Calculated properties

Within r2SCAN, KNa3Cu4S4 (space group C2/m) is found to have a ΔE_mix vs. P63/mmc KCuS and P63/mmc NaCuS of 12.01 meV atom⁻¹.